Simulation summary

formula  system  method  remark  E_ads of the unreacted molecule (negative = bound) [eV]  energy of reaction between isolated reactants and isolated products [eV]  reaction energy ΔE, separated reactants → separated products, at the most favorable site found [eV]  pre-desorption reaction energy, from separated reactants to adsorbed products [eV]  product desorption energy [eV]
hydroxylated (0001) surface of α-Al2O3 with a bridging OH density of 15.3 nm⁻²  reaction O-WCl4* + H2O → O-WCl3(OH)* + HCl (co-reactant's ligand exchange; following O-H* + WCl5 → O-WCl4* + HCl; the grafted W is bonded to one O of the surface), surface cell area 1.37 nm²  ωB97M-V//r2SCAN+rVV10  not checked against measurements  -0.71  0.23  0.07  -0.24  0.46